Calculated properties

At the r²SCAN+rVV10 level, the band of the bend of OH bonded to Ru and Si (one mode per cell) at the reacting site before the step O-Ru(C5H5)* + H2O + H2O → O-Ru(OH)* + CpH + H2O (earlier: RuCp2 binds at O-H and loses Cp as CpH) on SiO2(101) (α-cristobalite, 4.9 single silanols/nm²) (lateral cell size 1.6 nm²) (remark: such values missed their lab check in r2SCAN+rVV10) shows a wave number (harmonic) of 973 cm^-1.